HSE12s gives Fe2Co2Cu5Au3 (space group Cm) a net magnetization of 0.94 μB per atom. r²SCAN predicts that In<sub>4</sub>GaB<sub>2</sub>P<sub>7</sub> (space group #44) ((010) in-plane biaxial strain of +3%) has a volume per atom of 21.2 A^3/atom.